{"compound": "CaPtGa", "space_group": "P-6m2", "method": "r2SCAN meta-GGA", "lattice constant a [Å]": 4.281, "lattice constant c [Å]": 4.072}
{"compound": "Ta4Nb2C3", "space_group": "P3m1, no. 156", "system": "neutral B_i, supercell size: 36 atoms, reference: pure elements", "method": "r2SCAN meta-GGA", "formation energy [eV]": -0.24}
{"compound": "Cu2Si", "space_group": "P-62m, no. 189", "method": "DFT-LDA", "remark": "doubtful: it includes the strain energy of another functional's geometry", "formation energy [eV/atom]": 0.01}
{"compound": "MgCd5Te6", "space_group": "P2", "method": "DSH", "theoretical widest gap near the Fermi level [eV]": 2.142, "theoretical gap between filled and empty levels [eV]": 2.142}
{"compound": "HfAl", "system": "(110)-oriented film, ~12 Å thick, outermost Hf replaced by Ta", "method": "GGA-PBEsol", "work function [eV]": 3.93}
{"compound": "Y3Ir2Pd", "space_group": "Cmmm", "system": "neutral Pd-on-Y antisite (8-fold site), 24-atom cell", "method": "HSE06 hybrid DFT", "density of states within about 0.4 eV of the Fermi level [states/eV per atom]": 0.367}
{"compound": "Ca2Pt2SiGe", "space_group": "P21, no. 4", "method": "r2SCAN meta-GGA", "mean distance from Si to its 3 nearest neighbours [Å]": 2.295, "mean distance from Ge to its 3 nearest neighbours [Å]": 2.393}
{"compound": "ordered Zr0.375Ti0.625N", "space_group": "R-3m, no. 166", "system": "O_N (site 1 of 4), 12.5% O doping", "method": "r2SCAN+SOC", "density of states within about 0.4 eV of the Fermi level [states/eV per atom]": 0.401}